| Formula | System | Method | Remark | IR intensity per cell summed over both in-plane directions [km/mol] |
|---|---|---|---|---|
| α-cristobalite SiO2(101) with 4.9 single silanols per nm² | band of the Si-O stretch of OH bonded to Si (mixed with the bend of OH bonded to Si; motion of the slab's own bonds; the lower in wavenumber of 2 such; 3 modes per cell) at the reacting site before the step O-SiMe3* + [AlMe2(OiPr)]2 → O-Al2Me3(OiPr)2* + SiMe4 (earlier: SiMe3(NMe2) binds at O-H and loses NMe2 as HNMe2), 1.6 nm² cell | DFT (PBEsol) | not checked against measurements; rough, from few k-points | 320 |